Calculated properties

- KPbBiSe3 (P2_1/m, no. 11): r²SCAN shifted to the HSE06 gap+SOC refractive index at 589 nm for light polarized at 21° to a 4.00, n (E ∥ b, λ = 589 nm) 4.47, n(589 nm) at 18° from c 4.39